Ga3AlAs3Sb (R3m) by r2SCAN → cell length a 4.095 Å, unit-cell parameter c 40.15 Å, mass density 4.979 g/cm^3, average nearest-neighbor distance 2.475 Å